Computed values

Formula, Space group, Method, Magnetic moment per atom [μB/atom]
LiAgFeF6, C2/c, r2SCAN, 0.00
Rb2ScAlF8, I4/mmm, r²SCAN+rVV10, 0.00
MnTcBr2Cl4, C2, r²SCAN+U, 0.00
NbVBr6, R-3, r²SCAN+U, 0.00
CuFeCl6, R3, r²SCAN+U+rVV10, 0.00
Mn3F8, P-1, r²SCAN+U, 1.18
KSrWMoO6, F-43m, r²SCAN+U, 0.00
Cr2SbO6, P42/mnm, PBE, 0.56
NbSe2Cl2, C2/m, PBE, 0.00
FeCo3, Pm-3m, r2SCAN, 2.04
CsCuF4, P-62m, HSE06, 0.00
CrMoI6, R3, r²SCAN+rVV10, 0.75
Si(NH3)H2I2, Pmn21, r²SCAN+D4, 0.00
NaCa2ReH6, P21/c, r2SCAN, 0.00
SrRu2Ge2, Fddd, r2SCAN, 0.00
KAg(NO3)2, R-3, r²SCAN+rVV10, 0.00
Eu2PO3N, P-1, r²SCAN+rVV10, 2.00
La2O2Te, I4/mmm, HSE06, 0.00
FeNiSi2, Fm-3m, r2SCAN, 0.46
LiAg2VO4, C2/c, r²SCAN+rVV10, 0.00
ScHfTaO6, Cc, PBE, 0.00
BaAgTeCl, P4/nmm, r²SCAN+rVV10, 0.00
RaBa3Ta2O9, P-6, r2SCAN, 0.00
RuAsPo, P21/c, r2SCAN, 0.00